DFT results

When a 6-atom Nb cluster on α-cristobalite SiO2(101) with 4.9 single silanols per nm² (lowest form found, unreacted with the surface) is calculated with DFT (PBEsol) (remark: the same calculation in r2SCAN+rVV10 missed its lab check; rests on an intact structure that is metastable against reacting with the surface), the island binding energy per atom with respect to well-separated adatoms (> 0 if bound) is 4.02 eV, the energy per atom relative to the bulk metal is 2.64 eV, the reaction energy for dissociation into adsorbed fragments of 4 and 2 atoms is 5.52 eV and the reaction energy for dissociation into adsorbed fragments of 3 and 3 atoms is 5.49 eV.

We ran r²SCAN+rVV10 on a 6-atom Co cluster on bare Si(100), with buckled dimers (p(2×2)) (lowest form found, unreacted with the surface) (remark: this method missed its lab check; an atom lies within the surface; the intact adatom is only metastable; a larger cell may hold a lower, longer shape; rests on an intact structure that is metastable against reacting with the surface; its magnetic state differs between methods) and found that its island binding energy per atom with respect to well-separated adatoms (> 0 if bound) is 0.51 eV and its single-atom removal energy, referenced to an isolated adatom on the surface is 0.78 eV.

We ran r²SCAN+rVV10 on Rh_2/F-TiN(111) (full F layer on the next N sites) (most stable isomer identified, with any surface reaction) (remark: this method missed its lab check; it reacts with the surface, and a lower structure may well be missing; an idealized termination) and found that its island binding energy per atom with respect to well-separated adatoms (> 0 if bound) is 0.75 eV.